Calculated properties

[LAK on r²SCAN geometries] amorphous indium-zinc oxide (1:2 In:Zn), Zn atom (bonded to 5 O; to 4 O without the defect; 2.55 Å from the defect) at an O vacancy (charge 0; the missing O was bonded to 2 In and 2 Zn; nearest metals In at 1.8 Å, Zn at 1.8 Å, Zn at 2.5 Å, In at 2.7 Å and Zn at 3.1 Å) (remark: such values missed their lab check; a learned potential made the glass): C_Q(⁶⁷Zn) = -25.5 MHz
[r²SCAN with semicore states] amorphous indium-zinc oxide (1:5 In:Zn), Zn atom (bonded to 4 O at 1.98 to 2.00 Å), non-defective cell, melt-quench realization 3 (remark: such values missed their lab check; a learned potential made the glass; the sign means little, as η is near 1): C_Q(⁶⁷Zn) = 7.3 MHz
[HSE06 on r²SCAN geometries] amorphous oxide with a metal composition of In:Ga:Zn = 5:1:3, Zn atom (bonded to 5 O; 3.31 Å from the defect) at an O vacancy (charge +2; the missing O was bonded to 1 In, 1 Ga and 1 Zn; nearest metals Ga at 1.8 Å, Zn at 2.1 Å, In at 2.4 Å, Zn at 3.3 Å and In at 3.4 Å) (remark: such values missed their lab check; a learned potential made the glass; the sign means little, as η is near 1): C_Q(⁶⁷Zn) = -23.3 MHz
[LAK on r²SCAN geometries] amorphous gallium-zinc oxide (1:1 Ga:Zn), Zn atom (bonded to 4 O at 1.95 to 2.01 Å), non-defective cell, melt-quench realization 5 (remark: such values missed their lab check; a learned potential made the glass): C_Q(⁶⁷Zn) = 33.0 MHz